First-principles data

r2SCAN predicts that the (201) surface of Lu4Ni2PbGe4 (space group C2/m) (no spin) has a work function of 3.3 eV.
r2SCAN+rVV10 gives Ca7Sb3O2 (space group I4/mmm) a bulk modulus of 56 GPa.